When CoHCl adsorbed on Co(0001) is calculated with optB88-vdW//rev-vdW-DF2 (remark: the same calculation in rev-vdW-DF2 missed its lab check), the formation energy (against Co(s) and HCl(g)) is -0.91 eV.
When the decomposition of surface-bound C2H6 to 2 surface-bound CH3 fragments on the Mo(111) facet is calculated with rev-vdW-DF2, the C-C distance in the transition state (breaking bond) is 2.17 Å, the magnitude of the transition state's imaginary frequency (rigid slab) is 488 cm-1, the net Bader charge on the adsorbate in the transition state is -0.48 e and the zero-point correction to the forward barrier is -0.23 eV.
Experimentally, undoped Mo2N (phase not stated) has a band gap of 0 eV (a metal, no gap). When a free-standing 0.57 nm diameter [100] nanowire of Mo2N (I41/amd) (9 atoms per repeat, as Mo6N3) is calculated with PBEsol on rescaled r2SCAN geometries (remark: partly reconstructed from the ideal cut), the calculated band gap is 0.16 eV.
We ran PBE0-D3(BJ)//ωB97X-D3(BJ) on the gas-phase ion-pair formation e⁻ + SiH2(OMe)2 → SiH2(OMe)⁺ + OCH3⁻ + e⁻ (remark: not checked against measurements) and found that its thermochemical threshold energy at 0 K is 10.47 eV.
When an isolated slab of 5 cation layers cleaved from bulk brookite TiO2 parallel to (001) (indexed on a 9.2 × 5.4 × 5.1 Å cell, bare) is calculated with LDA on r2SCAN+rVV10 geometries (remark: not checked against measurements; these methods wrongly put other TiO2 phases below rutile), the energy relative to the bulk rutile (P42/mnm) phase is 382.9 meV per cation and the energy of the crystal that it was cut from relative to the bulk rutile (P42/mnm) phase is -31.7 meV per cation.
We ran DFT-HSE06 on Pt in an interstitial position in gallium nitride (net spin 0 μB at charge +2 and 1 μB at charge +1) (remark: such barriers missed their lab check, and real ones can be far lower) and found that its classical capture barrier from the configuration-coordinate curves (hole capture at charge +1) is 0.06 eV and its Marcus capture barrier (hole capture at charge +1) is 0.01 eV.
When EtOH adsorbed on Si(111), with one CH3 on each top Si atom (coverage 0.87 per nm², intact) is calculated with r2SCAN+rVV10, the net Bader charge on the adsorbate is 0.00 e and the vacuum level shift on adsorption is -0.22 eV.
When one Au atom on free-standing single-layer 1H-MoS2 with 3 vacant S columns around one ring is calculated with r2SCAN+rVV10 (remark: not checked against measurements; leaving the opening costs more), the barrier to pass through the sheet from where it lands is 1.50 eV.